With DFT (r2SCAN), we obtain for Pb2La2ZnW2O12 in R-3 (remark: doubtful: it includes the strain energy of another functional's geometry) a formation energy of -2.5 eV/atom.